Calculated properties

W(110) with a terrace Cl coverage of 5.3 nm⁻², etch step *WO2Cl + *Cl → WO2Cl2(g) (the W is an adatom, and takes Cl from the terrace), 1.13 nm² supercell by r²SCAN+rVV10 => W-Cl separation at the saddle point (bond formed in the reaction) 2.62 Å, W-Cl distance at the transition state, a bond that the reaction breaks, shorter of two 2.99 Å, W-Cl interatomic distance at the saddle point, longer of two bonds the reaction breaks 3.55 Å, lower bound on the imaginary frequency of the first-order saddle point 64 1/cm